DFT results

Compound & Case & Method & Remark & C_Q (e²qQ/h) of ⁶⁷Zn [MHz] & Quadrupolar asymmetry parameter η$_Q$ \\
\hline
In-Ga-Zn oxide (amorphous, 1:1:4 metal atomic ratio) & Zn atom (bonded to 4 O at 1.95 to 2.02 Å), undefected host, quenched structure no. 4 & r²SCAN & such values missed their lab check; a learned potential made the glass & -19.5 & 0.76 \\
amorphous In-Ga-Zn oxide (In:Ga:Zn = 1:3:2) & Zn atom (with a share of the trapped electrons; neighbours O at 1.97 and 2.02 Å; nearest metal In at 2.72 Å; 1.66 Å from the defect) at an O vacancy (charge 0; the missing O was bonded to 1 In, 1 Ga and 1 Zn; nearest metals Zn at 1.7 Å, In at 2.0 Å, Ga at 2.6 Å, Zn at 3.2 Å and Ga at 3.6 Å) & r²SCAN & such values missed their lab check; a learned potential made the glass & 36.5 & 0.36 \\